DFT results

* Ca₂MgAuN (space group P4/mmm): DFT (LDA) density of states within about 0.2 eV of the Fermi level 0.521 states/eV per atom, shear modulus (Hill average) 43.02 GPa, Young's modulus (Hill average) 108.5 GPa, elastic constant C11 148.6 GPa, elastic constant C12 30.87 GPa, elastic constant C13 45.67 GPa